a-In-Ga-O (cation ratio In:Ga = 3:1), In atom (bonded to 6 O at 2.14 to 2.40 Å), defect-free, quenched sample 5; HSE06 on r2SCAN geometries (remark: such values missed their lab check, which had only other elements; a learned potential made the glass); quadrupole coupling C_Q of ¹¹⁵In 78 MHz
bilayer of WSiGeN4 (N-Ge-N-W-N-Si-N from the bottom) on WSi2N4 in AbBcBbA BcCaCcB stacking, sites lettered from the bottom, anions in capitals, strained to a common lattice; HSE06 on r2SCAN+rVV10 geometries (remark: not checked against measurements); computed band gap 1.79 eV
WC (space group P-6m2), dissolved Rh, rich limits set by the pure elements or spontaneous vacancies, ignoring other compounds; PBEsol on r2SCAN geometries (remark: the same calculation in r2SCAN missed its lab check); equilibrium activation energy of diffusion by W vacancies, from its most stable site (W-rich) 10.19 eV; equilibrium activation energy of diffusion by W vacancies, from its most stable site (C-rich) 9.70 eV
bare Pd(111) slab, N atom (bonded to 2 H and C) of intact adsorbed aniline, coverage 0.95 per nm²; r2SCAN ΔSCF on r2SCAN+rVV10 geometries (remark: not checked against measurements); core-level N 1s binding-energy shift (relative to N bonded to 2 H and C in gaseous aniline, after adding the adsorbate-free surface's work function) -0.89 eV; initial-state part of the N 1s shift (relative to N bonded to 2 H and C in gaseous aniline, after adding the adsorbate-free surface's work function) 1.92 eV; final-state (screening) part of the N 1s shift (relative to N bonded to 2 H and C in gaseous aniline, after adding the adsorbate-free surface's work function) -2.81 eV
gas-phase dissociative electron attachment e⁻ + GaCl2(hmds) → GaCl(hmds)⁻ + Cl, hmds: bis(trimethylsilyl)amido; ωB97M-V//ωB97X-D3(BJ) (remark: not checked against measurements); thermochemical threshold energy at 0 K 1.64 eV
regular hafnium–oxygen bond near the interface of HfO2 on GaAs(110), 1.8 Å into the amorphous HfO2 from interface 1, the upper (110) face of GaAs against HfO2, total charge 0, reaction: Hf-O + H2 → Hf-H + H-O; r2SCAN+rVV10 (remark: one path at one site in one model; the reactants have a lower arrangement; not checked against measurements); forward barrier 1.00 eV
amorphous Al2O3 sandwiched between TaN(001) electrodes with 4.8 additional O atoms/nm², O atom (bonded to 2 Al at 1.72 to 1.74 Å and 1 La at 2.36 Å; bonded to the added La; 2.8 Å into the amorphous Al2O3 from the electrode's outer plane) at La on Ta's site (0.8 Å outside the electrode's outer plane) in a stack; PBEsol ΔSCF on r2SCAN geometries (remark: atoms' shifts narrowly missed their lab check; one small model of the interface; the stack has a lower, rebuilt form; includes a wider rearrangement of the stack; atoms move off their sites; the shift's zero is unsure by a few tenths of an eV); core-level O 1s binding-energy shift (relative to the mean line 3 to 5.5 Å from the metal in the amorphous Al2O3 without the defect) -0.74 eV; initial-state part of the O 1s shift (relative to the mean line 3 to 5.5 Å from the metal in the amorphous Al2O3 without the defect) -0.39 eV; final-state (screening) part of the O 1s shift (relative to the mean line 3 to 5.5 Å from the metal in the amorphous Al2O3 without the defect) -0.35 eV
orthorhombic antimony trisulfide, hafnium replacing antimony, on the 4c site with 5 S neighbours at a mean 2.70 Å; r2SCAN+rVV10 with HSE06 band edges (remark: spin-orbit coupling matters here, and is left out; less sure for a partly filled d or f shell; this method missed its lab check); transition level above valence band (+1/-1) 1.43 eV; transition level below conduction band (+1/-1) 0.39 eV
cubic yttrium oxide (space group Ia-3, #206), tin replacing yttrium, on the Y site with 6 O neighbours at a mean 2.28 Å, net spin 1 μB at charge 0 and 0 μB at charge -1; DFT-r2SCAN (remark: one charge is never the lowest (negative U); the host also self-traps holes; such barriers missed their lab check, and real ones can be far lower); classical capture barrier from the configuration-coordinate curves (hole capture at charge -1) 0.61 eV; Marcus capture barrier (hole capture at charge -1) 0.48 eV
C2H4 on the bare MgO(100) surface, coverage 0.71 per nm², intact; r2SCAN+rVV10; deformation energy of the surface 0.02 eV; deformation energy of the adsorbate 0.00 eV; interaction energy of the deformed adsorbate and surface -0.34 eV; nonlocal dispersion term of the adsorption energy -0.15 eV; zero-point energy change on adsorption 0.03 eV; highest harmonic wavenumber of the adsorbate 3226 cm-1
*CH3OH → *CH2OH + *H on Mo(321) predosed with bromine to 6.3 atoms nm⁻², 1.11 nm² cell; r2SCAN+rVV10//rev-vdW-DF2 (remark: the same calculation in rev-vdW-DF2 missed its lab check on clean surfaces' barriers; the layer rearranges into a higher form than its reference, and a lower one may exist; any barrier to entering the layer is left out); energy of the transition state relative to the gas-phase reactant 0.20 eV
monoclinic gallium oxide, zinc replacing gallium paired with carbon replacing oxygen, charge 0, spin 1/2, on the Ga site with 4 O at a mean 1.84 Å and the O site with 3 Ga at a mean 1.87 Å, about C1 symmetry, nucleus: Ga with 3 O at 1.84 to 1.88 Å and 1 C at 1.99 Å, 1.99 Å from the atom with the most spin; DD-PBE0 on HSE06 geometries (remark: the isotropic part lacks core polarization); isotropic ⁶⁹Ga hyperfine coupling a -16.5 MHz; axial ⁶⁹Ga hyperfine coupling b (A∥ = a + 2b) 11.9 MHz
gas-phase dissociative ionization e⁻ + YCp2Br → YCpBr⁺ + Cp + 2 e⁻; ωB97M-V//ωB97X-D3(BJ) (remark: not checked against measurements); thermochemical threshold energy at 0 K 10.17 eV
tetragonal (P42/nmc) phase of HfO2 with cation-site Sc on 6.25% of cation sites and anion-site H on 3.12% of anion sites, stress-free, one quasi-random Hf30Sc2O62H2 cell; r2SCAN+rVV10 (remark: the cell is held, and may deform if free); mean Born effective charge of Sc 3.87 e; mean Born effective charge of Hf 5.24 e; mean Born effective charge of O -2.63 e; mean Born effective charge of H -0.95 e
amorphous In-Ga oxide (In:Ga = 2:1), O atom (neighbours Ga at 1.91 Å (which has 4 O), Ga at 1.98 Å (5 O), In at 2.27 Å (6 O), In at 2.40 Å (3 O); 2.51 Å from the defect) at an O vacancy with one H 2.6 Å away (charge -1; as H on metal; the missing O was bonded to 2 In and 1 Ga; the metals nearest to the vacant site are In at 1.4 Å, In at 1.9 Å, Ga at 2.2 Å, In at 3.4 Å and In at 3.4 Å); LAK ΔSCF on r2SCAN geometries (remark: not checked against measurements; a learned potential made the glass; metals trap two of the electrons, and in HSE06 such forms are almost never as stable as charge +1; without the cell's charged background, about 0.2 eV higher per unit of positive charge); core-level O 1s binding-energy shift (relative to its element's mean in the defect-free film) 0.28 eV
gas-phase dissociative ionization e⁻ + NbF5(PMe3) → NbF5 + PMe3⁺ + 2 e⁻; B2GP-PLYP-D3(BJ)//ωB97X-D3(BJ) (remark: not checked against measurements); thermochemical threshold energy at 0 K 8.94 eV
hexagonal gallium nitride, nitrogen self-interstitial paired with the nitrogen self-interstitial, charge +1, C1 symmetry; HSE06 at r2SCAN's lattice; mean distance from N to 2 N neighbours (for the other of the defect's two N) 1.364 Å; mean distance from N to 2 N neighbours (for one of the defect's two N) 1.367 Å
gas-phase reaction of tetracarbonyl(cyclopentadienyl)tantalum with N2H4 to form Ta(NH2NH)(CO)4 and cyclopentadiene; ωB97M-V//ωB97X-D3(BJ); Eckart tunneling factor at the highest transition state (100 °C) 1.8; Eckart tunneling factor at the highest transition state (200 °C) 1.4; Eckart tunneling factor at the highest transition state (300 °C) 1.3; Eckart tunneling factor at the highest transition state (400 °C) 1.2
bare copper (100) substrate, band of the antisymmetric Cu-N stretch of N bonded to two C and two Cu (mixed with the skeletal bend at N bonded to two C and two Cu; one mode per cell) at the reacting site after the step SiMe3(NMe2) → SiMe3* + NMe2*, 1.0 nm² cell; rev-vdW-DF2 (remark: the product may have lower forms); mean length of the stretching bonds 2.008 Å
silicon-I, substitutional gallium impurity paired with a substitutional gallium impurity, net spin 1 μB at charge -1 and 0 μB at charge -2; HISS + one-dimensional multiphonon theory with HSE06 coupling (remark: the pair isn't bound at some charges; other routes probably dominate; such values missed their lab check badly, and real capture can be far faster); direct multiphonon capture cross-section at 300 K (electron capture at charge -1) 1.5e-19 cm²
nickel disilicide (space group Fm-3m, #225), potassium replacing silicon; DFT-r2SCAN; Bader charge of K 0.54 e; magnetic moment of K 0 μB; relaxation volume 15.9 Å³; shortest K-Ni distance 2.55 Å; shortest K-Si distance 2.81 Å
borophosphosilicate glass with three B and two P to 14 Si (modelled as Si28B6P4O75), reaction Si-O + HBr → Si-Br + H-O of one molecule with one Si-O bond, at one 1.62 Å bond picked as typical, with the attacked Si bonded to 4 O, and the leaving O to 2 Si at an angle of 142° to the bond; r2SCAN+rVV10 (remark: not checked against measurements; the glass is a bond-switching model); energy of the molecule beside the bond before it reacts (relative to the free gas and the empty glass) -0.54 eV
RuF5 + CH3OH → Ru(CH3O)F4 + HF (gas-phase protonolysis); transition-state theory with Eckart tunneling on CCSD(T)//ωB97X-D3(BJ) (remark: the same calculation in ωB97M-V missed its lab check on rates; in ωB97M-V at 300 °C it's limited by collisions, so only an upper bound; overstated, as the saddle lies below the reactants; its basis overbinds saddles with such heavy atoms, so the barrier is probably too low); log10 of the rate constant in cm³ molecule⁻¹ s⁻¹ (100 °C, high-pressure limit) -9.4; log10 of the rate constant in cm³ molecule⁻¹ s⁻¹ (200 °C, high-pressure limit) -9.3; log10 of the rate constant in cm³ molecule⁻¹ s⁻¹ (300 °C, high-pressure limit) -9.3; log10 of the rate constant in cm³ molecule⁻¹ s⁻¹ (400 °C, high-pressure limit) -9.3
titanium nitride (space group Fm-3m, #225), ordered alloy with Ir substituting for 1 of 8 Ti atoms, neutral Ti7IrN8 cell of symmetry Fm-3m, in tension along [100], other stresses relaxed; DFT-r2SCAN; volume change (at 12.5% tensile strain) 6.3 %; volume change (at 15% tensile strain) 8.1 %; volume change (at 17.5% tensile strain) 9.9 %; volume change (at 20% tensile strain) 11.7 %; volume change (at 22.5% tensile strain) 13.4 %; volume change (at 25% tensile strain) 15.2 %